First-principles data

DFT (r2SCAN) predicts that K2AgCuF6 (P4/mbm, #127) has a V/N of 14.5 Å³ per atom.
hybrid DFT (HSE06) gives magnesium wolframate (F-43m, #216) a calculated electronic band gap of 6.65 eV. Experiment gives MgWO4 (wolframite, P2/c) a band gap of 4.06 eV (direct, optical absorption).
DFT-PBEsol gives sodium europium double molybdate (P-3m1, #164) a non-f band gap (PBEsol, valence from the Hubbard-I limit) of 4.1 eV.
DFT (r2SCAN) gives dinickel boride (I41/amd, #141) a ΔE_f of 0.03 eV per atom. In experiments on Ni2B (tetragonal, I4/mcm), the formation enthalpy is -63.8 kJ/mol (298 K).
r2SCAN+U predicts that LiMn2FeO4 (I-4, #82) has a total magnetic moment per atom of 0.62 μB/atom.
a test of r2SCAN+U's magnetic order (no splitting calculated) predicts that Cr2Te4O11 (P21/c, #14) has a mean AM spin splitting at the HSE06 level of 0.000 eV.
LDA against the same mixture gives BaSrTh2O6 (P21/m) (compare: mixture) an energy above the competing phase assemblage in the local-density approximation of 82 meV/atom.
DFT (r2SCAN) predicts that LiMgRhCl6 (P2/c, #13) has a total magnetic moment per atom of 0.00 μB/atom.
r2SCAN+U predicts that NiMnV2O6 (P1, #1) has a largest atomic magnetic moment of 4.04 μB, a magnetization of 0.00 T and an energy by which FM order is favored over the best competing order of -12 meV per magnetic atom.
DFT (r2SCAN) predicts that Cs3Mn4Fe2Sb6 (C2/m, #12) has a formation energy with respect to competing phases of 24 meV/atom and a D(E_F) of 0.58 per eV per atom.
HSEsol gives SnTaSe2 (P63/mmc) a calculated electronic band gap of 0.00 eV.
DFT (r2SCAN) predicts that BaGdScO4 (Cmcm, #63) has a total magnetic moment per atom of 0.00 μB/atom.
DFT (r2SCAN) gives Hf2VN3 (P-3m1) a V/N of 10.9 Å³ per atom.
DFT-PBE predicts that ZrFe2Ir5 (I4/mmm, #139) has a largest atomic magnetic moment of 2.62 μB, a magnetization of 0.00 T, a magnitude of the spin polarization at the Fermi level of 0.0 % and an energy by which FM order is favored over the best competing order of -128 meV per magnetic atom.
DFT (r2SCAN) predicts that lead tin tetrafluoride (P21/m, #11) has a ΔE_f of -2.44 eV per atom.
DFT-PBEsol gives RbBiTi2O6 (R3m, #160) (compare: mixture) a PBEsol equilibrium volume of 12.63 Å³ per atom and an energy of formation ΔE_f (GGA-PBEsol) of -2.445 eV per atom.